rVV10 run on monoclinic Br₃Rh [C2/m, No. 12], at a pressure of 2 GPa finished: lowest optical phonon at the zone centre (negative if imaginary) = 72.58 cm⁻¹
PET-MAD-S 1.6 (machine-learned potential) run on rhombohedral MgPbSeTe [R3m, No. 160] finished: lowest optical phonon at the zone centre (negative if imaginary) = 58.63 cm⁻¹
PET-OMAD-S (machine-learned potential) run on trigonal Al₂Ga₄P₃Sb₃ [P3m1, No. 156] finished: lowest optical phonon at the zone centre (negative if imaginary) = 31.89 cm⁻¹, mean lattice thermal conductivity at 300 K = 11.76 W/(m K), lattice thermal conductivity across the c axis at 300 K = 13.96 W/(m K), lattice thermal conductivity along the c axis at 300 K = 7.358 W/(m K), mean lattice thermal conductivity at 300 K with a single isotope of each element = 11.96 W/(m K)
MACE-MPA-0 (machine-learned potential) run on VCrIr3Co3 [P-6m2] finished: lowest optical phonon at the zone centre (negative if imaginary) = 98.16 cm⁻¹
r²SCAN run on tetragonal BaPbPdSi₂ [I4mm, No. 107] finished: lowest optical phonon at the zone centre (negative if imaginary) = 63.03 cm⁻¹
PBEsol run on tetragonal AlO₂SY [P4mm, No. 99], fixed BiAlO₂S cell finished: lowest optical phonon at the zone centre (negative if imaginary) = 182.7 cm⁻¹
r²SCAN run on SrCaAg2 [Fm-3m] finished: lowest optical phonon at the zone centre (negative if imaginary) = 52.64 cm⁻¹, electron-phonon coupling constant λ = 0.422, electrons' mean free path at 300 K = 7.769 nm
MACE-MPA-0 (machine-learned potential) run on RuCoNiAl3 [P4mm], -2% biaxial strain in the (110) plane finished: lowest optical phonon at the zone centre (negative if imaginary) = 123.5 cm⁻¹
PBEsol run on tetragonal Ga₂NP [P-4m2, No. 115] finished: lowest optical phonon at the zone centre (negative if imaginary) = 127.4 cm⁻¹, mean lattice thermal conductivity at 300 K = 44.00 W/(m K), lattice thermal conductivity across the c axis at 300 K = 44.64 W/(m K), lattice thermal conductivity along the c axis at 300 K = 42.71 W/(m K), mean lattice thermal conductivity at 300 K with a single isotope of each element = 45.38 W/(m K)
r²SCAN run on rhombohedral Au₂CuIn₆Pd₃ [R-3, No. 148] finished: lowest optical phonon at the zone centre (negative if imaginary) = 44.34 cm⁻¹
PET-OMAD-S (machine-learned potential) run on cubic HfK₂O₆W [Fm-3m, No. 225] finished: lowest optical phonon at the zone centre (negative if imaginary) = 130.6 cm⁻¹
r²SCAN run on Na2CdSiS2Se2 [Fmm2] finished: lowest optical phonon at the zone centre (negative if imaginary) = 47.29 cm⁻¹
HSE06 run on CuSnBi [F-43m] finished: lowest optical phonon at the zone centre (negative if imaginary) = 61.32 cm⁻¹
PBEsol run on tetragonal AuNb₄ [I4/m, No. 87] finished: lowest optical phonon at the zone centre (negative if imaginary) = 109.6 cm⁻¹
PBEsol run on tetragonal Al₂CuGaLa [I4mm, No. 107], -3% biaxial strain parallel to (001) finished: lowest optical phonon at the zone centre (negative if imaginary) = 113.7 cm⁻¹
r²SCAN run on NiGe [P4/nmm], -3% biaxial strain in the (110) plane finished: lowest optical phonon at the zone centre (negative if imaginary) = 113.1 cm⁻¹
r²SCAN run on triclinic FLuMoO₄ [P-1, No. 2] finished: lowest optical phonon at the zone centre (negative if imaginary) = 66.28 cm⁻¹
PBEsol run on Li3MoO3F3 [R3], at 6 GPa finished: lowest optical phonon at the zone centre (negative if imaginary) = 177.6 cm⁻¹, mean electronic relative permittivity = 3.134, long-wavelength refractive index (mean over directions) = 1.770, birefringence (extraordinary less ordinary index) = -0.149
HSE06 run on orthorhombic Ge₃Si₇ [Imm2, No. 44], +1% strain along the [010] axis, no transverse cell relaxation finished: lowest optical phonon at the zone centre (negative if imaginary) = 85.27 cm⁻¹
PBEsol run on cubic ILi₆O₅P [F-43m, No. 216] finished: lowest optical phonon at the zone centre (negative if imaginary) = 121.3 cm⁻¹, mean electronic relative permittivity = 3.175, mean lattice thermal conductivity at 300 K = 4.615 W/(m K), mean lattice thermal conductivity at 300 K with a single isotope of each element = 4.640 W/(m K), long-wavelength refractive index (mean over directions) = 1.782, birefringence (extraordinary less ordinary index) = 0.000
LDA run on rhombohedral Ca₃S₄Sr [R-3m, No. 166] finished: lowest optical phonon at the zone centre (negative if imaginary) = 93.17 cm⁻¹
HSE06 run on hexagonal N₂VY [P6₃/mmc, No. 194], fixed YNbN₂ cell finished: lowest optical phonon at the zone centre (negative if imaginary) = 81.16 cm⁻¹
PBEsol run on tetragonal Mo₅NbPt₂ [P-4m2, No. 115] finished: lowest optical phonon at the zone centre (negative if imaginary) = 73.62 cm⁻¹
PBEsol run on orthorhombic B₂VW [Amm2, No. 38], at a pressure of 10 GPa finished: lowest optical phonon at the zone centre (negative if imaginary) = 243.4 cm⁻¹
r²SCAN run on chalcopyrite AlCuS₂, +1.5% biaxial strain parallel to (110) finished: lowest optical phonon at the zone centre (negative if imaginary) = 80.81 cm⁻¹
PBEsol run on Sn2Ge5Si [P3m1], +1.5% uniaxial strain along [0001] finished: lowest optical phonon at the zone centre (negative if imaginary) = 40.66 cm⁻¹
HSE12 run on HfNbCu [P4/nmm] finished: lowest optical phonon at the zone centre (negative if imaginary) = 58.43 cm⁻¹
PET-OMAD-S (machine-learned potential) run on tetragonal B₂Mo₂V [P4/mbm, No. 127] finished: lowest optical phonon at the zone centre (negative if imaginary) = 156.3 cm⁻¹
PBEsol run on Ag2HgGeSe4 [I-4] finished: lowest optical phonon at the zone centre (negative if imaginary) = 15.08 cm⁻¹
PBEsol run on Ga4NP2As [R3m], at 6 GPa finished: lowest optical phonon at the zone centre (negative if imaginary) = 50.23 cm⁻¹
HSE06 run on orthorhombic MoNb₅ [Cmmm, No. 65] (remark: doubtful: it relaxed to a cell whose proportions differ from the given one's by over 8%) finished: lowest optical phonon at the zone centre (negative if imaginary) = 117.4 cm⁻¹
HSE03 run on orthorhombic GeNbSiTa [Pmm2, No. 25] finished: lowest optical phonon at the zone centre (negative if imaginary) = 131.6 cm⁻¹